## Zn diffusion along the coincidence interface of Cu(111) with β-Si3N4(0001), matched at 9:1 surface cells, rotated by 0°, Si3N4 strained by -0.3% and -0.3%
RPBE results
remark: the same calculation in r2SCAN missed its lab check; an idealized interface; may depend on the cell's width
barrier to zinc migration by an interstitial or interstitialcy mechanism along [-101]: 1.41 eV
barrier to zinc migration by an interstitial or interstitialcy mechanism along [1-21]: 1.41 eV